{"formula": "amorphous HfO2 film surface with an areal OH density of 6.7/nm²", "case": "reaction O-H* + HfCpCl3 → O-Hf(C5H5)Cl2* + HCl (HfCpCl3 = trichloro(cyclopentadienyl)hafnium) at a full inhibitor layer of aniline (bound by aniline + OH* → C6H6N* + H2O; 4.2 per nm²), less one molecule per cell,, 1.19 nm² cell, gas at 10 Pa", "xc": "transition-state theory on optB88-vdW//r²SCAN+rVV10", "remark": "not checked against measurements; from a constrained structure, not a true saddle; one patch of a glass that a learned potential made; other bonds change too; the true top may be higher; with estimated vibrations", "log10(r_net / s⁻¹) per site at 150 °C, competing reactions neglected": -4.2, "log10(r_net / s⁻¹) per site at 250 °C, competing reactions neglected": -4.0, "log10(r_net / s⁻¹) per site at 350 °C, competing reactions neglected": -3.8}